{"compound": "missing O atom with H added, near the boundary of amorphous SiO₂ on amorphous InGaZnO₄", "system": "1.6 Å into the a-SiO₂ from interface 1", "method": "HSE06 hybrid DFT", "remark": "one site in one model; shallow levels aren't counted; the passivant doesn't stay bonded at the defect", "charge state stable throughout the band gap of amorphous InGaZnO₄ [e]": 3}